DFT results

Crystal; System; Method; Remark; Nuclear quadrupole coupling constant C_Q of ⁶⁷Zn [MHz]
amorphous InGaZnO_x (In/Ga/Zn molar ratio 1/2/1); "Zn atom (bonded to 3 O and 1 H; to 4 O without the defect; 1.71 Å from the defect) at an O vacancy holding one H (charge +1; as H on metal; the missing O was bonded to 1 Ga and 3 Zn; nearest metals Zn at 1.7 Å, Zn at 1.9 Å, Zn at 2.1 Å, Ga at 2.7 Å and In at 3.5 Å)"; LAK on r²SCAN geometries; "such values missed their lab check; a learned potential made the glass"; 24.2
low-density a-InGaZnO₄ (ρ = 4.75 g/cm³); "Zn atom (bonded to 5 O; 3.71 Å from the defect) at an O vacancy (charge 0; the missing O was bonded to 1 In and 2 Ga; nearest metals In at 1.6 Å, Ga at 1.6 Å, Ga at 2.5 Å, Ga at 3.3 Å and Ga at 3.6 Å)"; HSE06 on r²SCAN geometries; "such values missed their lab check; a learned potential made the glass; includes a lasting rearrangement of the glass"; 25.1
amorphous InGaZnO_x (In/Ga/Zn molar ratio 2/3/1); "Zn atom (bonded to 4 O; to 5 O without the defect; 3.38 Å from the defect) at an O vacancy (charge 0; the missing O was bonded to 2 In and 1 Ga; nearest metals In at 2.2 Å, In at 2.3 Å, Ga at 2.9 Å, In at 3.0 Å and Zn at 3.4 Å)"; HSE06 on r²SCAN geometries; "such values missed their lab check; a learned potential made the glass; it may ionize in a larger cell"; -22.0
amorphous InGaZnO_x (In/Ga/Zn molar ratio 3/1/2); "Zn atom (bonded to 5 O; to 4 O without the defect; 1.85 Å from the defect) at an O vacancy (charge +2; the missing O was bonded to 3 In and 1 Zn; nearest metals Zn at 1.9 Å, In at 1.9 Å, In at 2.6 Å, In at 2.9 Å and In at 3.0 Å)"; HSE06 on r²SCAN geometries; "such values missed their lab check; a learned potential made the glass"; 25.0